{"formula": "interstitial O at the asymmetric 52.2° grain boundary (3 -4 0)/(2 -11 10) (Σ75) in fcc Rh", "case": "site ranked 148 of 164 from the most stable by a learned potential, 0.92 solute atoms per nm²", "xc": "r2SCAN", "remark": "not checked against measurements", "solute segregation energy with respect to the most stable solute site in bulk Rh (negative for attraction) [eV]": -0.06}